H₂O on the Si(100)-(2×1):F surface, one F on every dimer atom, coverage 0.85 per nm², intact; RPBE-D3//r2SCAN+rVV10 (remark: not checked against measurements); adsorption energy (negative if bound) -0.44 eV
face-centred cubic Cu(111) contact with a 4-atomic-layer hexagonal close-packed Ti(0001) interlayer, listed from the bottom up, matched at 4:3:4 surface cells, strained by up to 0.4%, each crystal's close-packed rows turned from the last one's by 30° then 30°, the two leads twinned; r2SCAN + Landauer transport (remark: this method missed its lab check on sharp joins of pure metals; an idealized interface); specific resistance 4.98 fΩ m²; mean electron reflection probability 84.8 %; Landauer conductance per area 0.1703 ×10¹⁵ S/m²
gas-phase ion-pair formation e⁻ + AlMe2(nBu) → AlMe(nBu)⁺ + CH3⁻ + e⁻; B2GP-PLYP-D3(BJ)//ωB97X-D3(BJ) (remark: not checked against measurements); thermochemical threshold energy at 0 K 9.14 eV
Co(CO)₂(NO)⁻ + CO dissociation channel of gas-phase Co(CO)₃(NO)⁻; ωB97M-V//ωB97X-D3(BJ) (remark: not checked against measurements; spin-contaminated); dissociation energy at 0 K 0.76 eV
one Mn atom on suspended single-layer 1H-TaS₂ containing one Ta vacancy, where it lands, in a periodic sheet of 47 atoms; rev-vdW-DF2; work function (on the atom's side) 6.11 eV
amorphous indium gallium zinc oxide with an atomic ratio of In:Ga:Zn = 2:1:3, Ga atom (bonded to 4 O; to 5 O without the defect; 3.24 Å from the defect) at an O vacancy (charge +2; the missing O was bonded to 1 In, 1 Ga and 2 Zn; nearest metals Zn at 1.8 Å, In at 2.1 Å, Zn at 2.5 Å, Ga at 2.7 Å and Zn at 3.1 Å); r2SCAN meta-GGA (remark: such values missed their lab check; a learned potential made the glass; includes a lasting rearrangement of the glass); quadrupole coupling C_Q of ⁷¹Ga 19.8 MHz; field-gradient asymmetry η 0.36
amorphous SiBCN with 8% H (modelled as Si28B24N54C8H10), reaction Si-N + HF → Si-F + H-N of one molecule with one Si-N bond, at one 1.86 Å bond picked for a low transition state, with the attacked Si bonded to 3 N and 1 C, and the leaving N to 3 Si at angles of 107° and 119° to the bond; r2SCAN+rVV10 (remark: not checked against measurements; the glass is a bond-switching model; this glass's gap and easiest reactions may be those of defects); energy of the molecule beside the bond before it reacts (relative to the free gas and the empty glass) -0.91 eV
clean (110) surface of molybdenum, (diisopropylamino)silane adsorbed on a full inhibitor layer of aniline (bound by aniline → C6H6N* + ½ H2; 2.6 per nm²), less one molecule per cell,, 1.54 nm² cell; r2SCAN+rVV10; shortest distance from the molecule's H to the surface's Mo 1.79 Å; shortest distance from the molecule's Si to the surface's Mo 2.48 Å; height of the precursor's Si above the undisturbed layer's top heavy atom -0.4 Å; net Bader charge of the adsorbed molecule -0.77 e
HfZrO4 in P21, S on O's site, an ordered alloy, on the 2a site with 2 Zr + 1 Hf + 1 O neighbours at a mean 2.21 Å; HSE06 hybrid DFT (remark: a charge may not be stable; the host's gap may be too narrow); transition level above valence band (-1/-2) 5.43 eV; transition level below conduction band (-1/-2) 0.32 eV
gaseous GaCl3(thf)⁻, doublet, in loosely held pieces, anion of: trichloro(tetrahydrofuran)gallium; ωB97X-D3(BJ); Hirshfeld charge on the Ga atom 0.17 e; Hirshfeld charge on each Cl atom -0.35 e; Hirshfeld spin population on the Ga atom 0.69; Hirshfeld spin population on each Cl atom 0.10
gaseous ZnMe(NEt2), name: (diethylamido)(methyl)zinc; ωB97M-V without VV10//ωB97X-D3(BJ); dipole moment 0.12 D
Zr(cyclo[C(CH2)CHCHCHCH]) adsorbed on Si-terminated ZrSi2(021) (axes c < a < b); rev-vdW-DF2; net Bader charge on the adsorbate 0.33 e; work function change on adsorption (one adsorbate per 0.92 nm²) -0.58 eV; highest harmonic wavenumber of the adsorbate 3148 cm-1